[DFT-PBE] WMoO4 [P21/c]: D_calc = 8.465 g/cc, average nearest-neighbor distance = 1.981 angstrom, lattice constant a = 5.456 angstrom, unit-cell parameter b = 4.973 angstrom, c-axis lattice parameter = 5.671 angstrom, angle β between the conventional lattice vectors a and c = 118.8 degrees